rhombohedral platinum bismuth antimonide (Pt4Bi7Sb) [R3] | PET-OMat-S (machine-learned potential) | compression modulus: 74 GPa
rhombohedral ordered SnS1.5Te0.25Se0.25 [R3m] | MACE-MPA-0+D3(BJ) (machine-learned potential) | compression modulus: 45 GPa
trigonal ordered Mg0.5Zn0.5S0.5Se0.5 [P3m1] | SevenNet-0 (machine-learned potential) | compression modulus: 54 GPa
rhombohedral TlLuAsCl [R3m] | SevenNet-0+D3(BJ) (machine-learned potential) | compression modulus: 36 GPa
rhombohedral ordered In0.4Al0.6P0.4As0.6 [R3m] | SevenNet-l3i5 (machine-learned potential) | compression modulus: 62 GPa
monoclinic VNb4Ta3C6N2 [Cm] | MACE-MPA-0 (machine-learned potential) | compression modulus: 295 GPa
Cu2OSe [P-4m2] | GGA-PBE | compression modulus: 92 GPa
monoclinic ZnHg2Te2S [Cm] | GGA-PBE | compression modulus: 41 GPa
monoclinic hafnium titanium carbide (Hf5TiC6) [C2/m] | PET-MAD-S 1.6 (machine-learned potential) | compression modulus: 221 GPa
orthorhombic scandium zinc aluminum oxide (ScZnAlO4) [Imma] | rigid-ion Morse (force field) | compression modulus: 193 GPa
trigonal Hg2Cd4Se5S [P3m1] | Stillinger-Weber (force field) | compression modulus: 54 GPa
hexagonal intermetallic ThAl3 [P6_3/mmc] | MACE-MPA-0 (machine-learned potential) | compression modulus: 98 GPa
Cd5HgS3Te2Se [Pm] | Stillinger-Weber (force field) | compression modulus: 53 GPa
rhombohedral molybdenum cobalt nickel silicide (MoCoNiSi3) [R3m] | PET-OMat-S (machine-learned potential) | compression modulus: 170 GPa
rhombohedral Al2NP [R3m] | GGA-PBE | compression modulus: 109 GPa
LaYSi [I4/mmm] | PET-MAD-S 1.6 (machine-learned potential) | compression modulus: 69 GPa